Simulation summary

- Cd6SeTe5 (space group P3m1), neutral Cd vacancy (site 4 of 6), 36-atom cell: DSH theoretical widest DOS gap near the Fermi level EF 0.679 eV, theoretical energy of the lowest unoccupied state relative to the highest occupied state 0.000 eV
- Ta5VC3 (space group P3m1), neutral Ta vacancy (site 1 of 5), 36-atom cell, from the pure elements: PET-OMAD-S (machine-learned potential) ΔEf 4.6 eV
- Pb5SSe3Te (space group Cm, monoclinic): DFT (LDA) (remark: doubtful: it includes the strain energy of another functional's geometry) enthalpy of formation -0.5 eV atom⁻¹
- K2PdSe2 (space group Immm), neutral Se vacancy, 35-atom cell, from the pure elements: SCAN+rVV10 (remark: doubtful: it includes the strain energy of another functional's geometry) ΔEf 2.8 eV